crystal; space group; system; functional; remark; result
Na2PbMnBr6; R3; neutral Na vacancy (site 2 of 2), 30-atom cell; HSE; -; "calculated maximum gap around the Fermi energy 3.482 eV; calculated energy gap between occupied and unoccupied states 0.000 eV; M_tot per cell 14 Bohr magnetons; largest local magnetic moment (spin contribution) 4.562 Bohr magnetons"
KO; Cmce, No. 64; (110) surface plane, d_slab = 7.2 Å; PBEsol+D3(BJ); -; ionization potential 2.25 eV
GaZn3Pt4; C2/m, No. 12; -; GGA-PBEsol; -; DOS within ~0.4 eV of EF 0.217 states/eV per atom
CrMoWC3; P3m1, No. 156; neutral chromium vacancy (V_{Cr}), 24-atom simulation cell; r²SCAN; doubtful: the average over energy may be far from the value at the Fermi level itself, and can even change the other way; DOS within ~0.4 eV of EF 0.343 states/eV per atom